Computed values

We ran SOGGA on YPd6Zn5 (Cmmm) and found that its DOS within ~0.4 eV of E_F is 0.302 states/eV per atom.
When MgZn2SSe2 (I-4m2, No. 119) is calculated with r2SCAN-L, the conduction-band effective mass is 0.18 m0.
When ScMn6GaGe5 (P-6m2) is calculated with HSE, the DOS within ~0.4 eV of E_F is 0.363 states/eV per atom, the spin polarization ratio near the Fermi energy is -36.98 % and the highest spin magnetic moment among all atomic sites is 3.691 μB.
We ran HSE on a neutral vacant Co site (Va_Co) (next to 4 Co, 4 Ru and 4 W) in TiWRu3Co3 (P4mm, No. 99) (32-atom simulation cell) and found that its DOS within ~0.4 eV of E_F is 0.683 states/eV per atom.